Task: estimate the DFT (PBEsol) result for AlGa3In2Sb6 in P31m.
Answer: energy of mixing ΔE_mix (reference states: InGaSb2 and AlGaSb2, both in space group P3m1) -2.718 meV/atom